Calculations on the reaction Ir(cod)(Cp)* → Ir(cod)* + (Cp)* on Ir(111) precovered with 5.6 NH per nm² (1.61 nm² cell, cod: 1,5-cyclooctadiene) with rev-vdW-DF2 (remark: this method missed its lab check on clean surfaces' barriers; the layer has a lower arrangement that the search missed; the search may have missed a lower arrangement of the layer; the saddle is mainly another motion than the bond's breaking) yield an activation energy (E$_a$) relative to the adsorbed reactant state of 1.74 eV and an E$_{TS}$ relative to the gas-phase reactant of 0.71 eV.

Calculations on the reaction Ru(CH2CHCH2)2(cod)* → Ru(CH2CHCH2)2* + cod* on Ru(0001) precovered with 7.5 O per nm² (1.59 nm² cell, cod: 1,5-cyclooctadiene) with rev-vdW-DF2 (remark: this method missed its lab check on clean surfaces' barriers) yield an activation energy (E$_a$) relative to the adsorbed reactant state of 1.72 eV and an E$_{TS}$ relative to the gas-phase reactant of 0.22 eV.

Calculations on the conversion of Ni(CH$_3$N(CH$_3$)CH$_2$CHN(CH$_3$)CH$_3$)Cl$_2$* to NiCl$_2$* plus CH$_3$N(CH$_3$)CH$_2$CHN(CH$_3$)CH$_3$* on the NiAl(100) slab terminated by aluminum with RPBE//rev-vdW-DF2 (remark: the saddle has no imaginary mode on a rigid slab; an earlier saddle may be higher) yield an activation energy (E$_a$) relative to the adsorbed reactant state of 0.08 eV.

Calculations on the reaction Al(CH3CH(CH2)CH3)3* → Al(CH3CH(CH2)CH3)2* + CH3CH(CH2)CH3* on Al-terminated RuAl(100) precovered with 2.5 (Cp) per nm² (1.61 nm² of surface per periodic cell) with RPBE//rev-vdW-DF2 (remark: the reactant is unbound in this method, so this means little) yield an activation energy (E$_a$) relative to the adsorbed reactant state of 1.80 eV.

Calculations on the reaction Mo(C6H6)* → Mo* + C6H6* on Mo(321) precovered with 16.2 O per nm² (1.11 nm² cell) with optB88-vdW//rev-vdW-DF2 (remark: the same calculation in rev-vdW-DF2 missed its lab check on clean surfaces' barriers; an adsorbed state may be short-lived; the surface itself rearranges; the layer rearranges into a higher form than its reference, and a lower one may exist; a lower path may have been missed; only an estimate, as no saddle converged; the top lies below the separated reactants or products) yield an activation energy (E$_a$) relative to the adsorbed reactant state of 1.64 eV.

With RPBE//rev-vdW-DF2, we obtain for the reaction Ir(CH2CHCH2)* → Ir(CH2CHCH)* + H* on Si-terminated IrSi(011) (axes b < a < c) precovered with 15.3 Si per nm² (1.57 nm² cell) (remark: the surface itself rearranges; an adsorbed state may be short-lived; the layer is metastable) an activation energy (E$_a$) relative to the adsorbed reactant state of 2.45 eV.

With rev-vdW-DF2, we obtain for the reaction AlH(dmap)* → AlH* + dmap* on Ni(111) (dmap: 1-dimethylamino-2-propoxide) (remark: this method missed its lab check; DFT didn't follow the whole path) an activation energy (E$_a$) relative to the adsorbed reactant state of 0.42 eV.

Calculations on the decomposition of surface-bound CH$_3$OH to surface-bound CH$_3$O and H on Rh(211) with 9.4 coadsorbed CO per nm² (1.07 nm² of surface per periodic cell) with rev-vdW-DF2 (remark: this method missed its lab check on clean surfaces' barriers; the layer rearranges into a higher form than its reference, and a lower one may exist) yield an activation energy (E$_a$) relative to the adsorbed reactant state of 0.89 eV, a transition-state energy relative to the separately adsorbed products of 0.65 eV and an E$_{TS}$(covered) − E$_{TS}$(clean), both relative to the gas phase of 0.44 eV.

Calculations on SiH$_3$OCH(CH$_3$)$_2$* → SiH$_2$OCH(CH$_3$)$_2$* + H* on the Si/Ti-terminated C54-TiSi$_2$(131) surface (lattice parameters a < b < c) with optB88-vdW//rev-vdW-DF2 (remark: the same calculation in rev-vdW-DF2 missed its lab check) yield an activation energy (E$_a$) relative to the adsorbed reactant state of 0.01 eV and an E$_{TS}$ relative to the gas-phase reactant of -1.88 eV.

Calculations on the reaction AlH(hfac)* → Al(hfac)* + H* on Al/Cu-terminated η2-CuAl(001) (axes b < c < a) (hfac: hexafluoroacetylacetonate) with optB88-vdW//rev-vdW-DF2 (remark: the same calculation in rev-vdW-DF2 missed its lab check) yield an activation energy (E$_a$) relative to the adsorbed reactant state of 1.25 eV.

With r2SCAN+rVV10//rev-vdW-DF2, we obtain for the surface reaction cyclo[CH(SiH$_3$)CHCHCHCH]* → (Cp)* + SiH$_3$* over Ni/Si-terminated NiSi(010), axis setting b < a < c (remark: the same calculation in rev-vdW-DF2 missed its lab check) an activation energy (E$_a$) relative to the adsorbed reactant state of 1.47 eV and an E$_{TS}$ relative to the gas-phase reactant of -1.72 eV.

Calculations on SiF$_2$CH$_3$* → CH$_3$* + SiF$_2$* on Pt(111) with optB88-vdW//rev-vdW-DF2 (remark: the same calculation in rev-vdW-DF2 missed its lab check) yield an activation energy (E$_a$) relative to the adsorbed reactant state of 0.62 eV.

With optB88-vdW//rev-vdW-DF2, we obtain for the reaction (MeCp)* → cyclo[C(CH2)CHCHCHCH]* + H* on Hf/N-terminated HfN(100) (remark: the same calculation in rev-vdW-DF2 missed its lab check) an activation energy (E$_a$) relative to the adsorbed reactant state of 1.11 eV.

Calculations on the reaction Zr(N(CH3)2)3(Cp)* → Zr(N(CH3)2)2(Cp)* + N(CH3)2* on Si-terminated ZrSi2(021) (axes c < a < b) with rev-vdW-DF2 (remark: this method missed its lab check) yield an activation energy (E$_a$) relative to the adsorbed reactant state of 0.38 eV and an E$_{TS}$ relative to the gas-phase reactant of -0.99 eV.

Calculations on MoNBr$_2$* dissociation to MoBr$_2$* and N* on β-Mo$_2$N(001) (Mo/N termination) with optB88-vdW//rev-vdW-DF2 (remark: the same calculation in rev-vdW-DF2 missed its lab check; a lower path, on which other bonds change too, may exist; a much lower path may exist) yield an activation energy (E$_a$) relative to the adsorbed reactant state of 1.26 eV.

With RPBE//rev-vdW-DF2, we obtain for the reaction CH3CC* → CH2CC* + H* on Al-terminated Ni2Al3(10-11) an activation energy (E$_a$) relative to the adsorbed reactant state of 1.22 eV.